We ran PET-OMat-S (machine-learned potential) on La2BiTe in Pmmm and found that its energy relative to the I41/amd order is 3.624 meV/atom.
We ran HSE06 on Cd<sub>2</sub>SSe in Cccm and found that its energy relative to the I41/amd order is 0.215 meV/atom.
We ran r2SCAN+rVV10 on Pb<sub>2</sub>STe in Cmmm (remark: doubtful: it includes the strain energy of another functional's geometry) and found that its energy relative to the I41/amd order is -28.64 meV/atom.